DFT results

crystal, symmetry, system, functional, remark, theoretical band gap [eV]
Bi2TeSe, P3m1, -, HSE06, "doubtful: the step to a band edge, which was taken from another method's bands, may not hold here", 0.2
AgH4GaO4, P2/m, under an applied pressure of 3 GPa, HSE06@PBE, -, 2.7